Simulation summary

rev-vdW-DF2 gives the band of the Si-O stretch of OH bonded to Si (mixed with the motion of the slab's own bonds; bend of OH bonded to Si; the lower in wavenumber of 2 such; one mode per cell) at the reacting site after the step O-HfI3* + H2S → O-HfI2(SH)* + HI (earlier: HfI4 binds at O-H and loses I as HI) on α-cristobalite SiO2(101) with a single-silanol density of 4.9 nm⁻² (supercell cross-section 1.6 nm²) (remark: the product may have lower forms) a d_avg of the bonds involved in the stretching mode of 1.628 Å.